Calculated properties

Compound	Symmetry	Functional	Debye temperature derived from elastic moduli [K]
ScAsO₃	No. 160	GGA-PBEsol	388.5